Task: estimate the transition-state theory on r2SCAN+rVV10 (no better than guessing on published processes) result for the initial uptake of Mo(CO)6 after the inhibitor pyrrole (100 Pa; a full layer wherever it stays) on clean W(110) vs. a-Si3N4 bearing 4.3 NH2/nm² and 4.3 NH/nm² (precursor at 10 Pa) (remark: this method missed its lab check on sticking probabilities; first steps on ideal surfaces, not a film's selectivity; one patch of a glass that a learned potential made; the slab has a lower form; this approach missed its lab check on selectivity; uptake on Si3N4 is rough; uptake on W(110) is rough).
Answer: log10 of the uptake rate ratio of W(110) to Si3N4 at 150 °C -7.2, log10 of the uptake rate ratio of W(110) to Si3N4 at 250 °C -6.3 and log10 of the uptake rate ratio of W(110) to Si3N4 at 350 °C -5.6